Simulation summary

(101)-oriented Ba2CaO2F2 surface (I4/mmm), terminated by a half-occupied layer of CaO, with F beneath, from the bulk band edges; HSE06; ionization potential: 4.4 eV
GaSbS3 (Pnma), (111) surface, ending in S (out of GaS) over GaS, SbS, Ga (out of GaS) and S; r2SCAN+rVV10; surface energy: 0.4 J/m²
(110)-oriented chalcopyrite AgInTe2 surface, AgInTe2-terminated, with AgInTe2 beneath; r2SCAN+rVV10; surface energy: 0.4 J/m²
(001)-oriented CsC2O2 surface (C2/m), Cs-terminated, with 2 O beneath; r2SCAN; surface energy: 0.1 J/m²
kagome Fe3Sn2 (R-3m), Fe and Sn on each other's sites, charge: 0; r2SCAN; energy to exchange two nearby atoms: 2.15 eV
(11-1)-oriented LaAsO3 surface (P21/m), O-terminated, with AsO beneath, from the bulk band edges; r2SCAN; ionization potential: 5.6 eV
scheelite-type SrMoO4 (I41/a), interstitial Mo; r2SCAN with HSE06 band edges (remark: further charges may be stable); transition level above valence band (+1/0): 3.87 eV; transition level below conduction band (+1/0): 1.38 eV
α-Al2O3 (R-3c), C on Al's site next to C on O's site; HSE06 (remark: a level of C_Al–C_O may be missing); transition level above valence band (+3/0): 3.08 eV; transition level below conduction band (+3/0): 5.03 eV; transition level above valence band (0/-1): 3.52 eV; transition level below conduction band (0/-1): 4.59 eV; transition level above valence band (-1/-3): 5.73 eV; transition level below conduction band (-1/-3): 2.38 eV
(010)-oriented triclinic BiNbO4 surface, terminated by 2 O, with Bi beneath, from the bulk band edges; HSE06; electron affinity: 2.5 eV
(01-11)-oriented Ba3Y2WO9 surface (P-3m1), O-terminated, with Ba beneath, from the bulk band edges; HSE06; ionization potential: 5.0 eV
beta-Si3N4 (P63/m), P on Si's site next to Ti on Si's site; PBE0 (remark: some electrons of P_Si–Ti_Si(-3) may be the host's own; some electrons of P_Si–Ti_Si(-4) may be the host's own; P_Si–Ti_Si(-4) may not be converged); transition level above valence band (-3/-4): 5.99 eV
La6PS5 (C2/m), (010) surface, ending in La2S2 over La2PS; r2SCAN+rVV10; outer atoms move out from slab middle (La): -0.17 Å; outer atoms move out from slab middle (S): 0.00 Å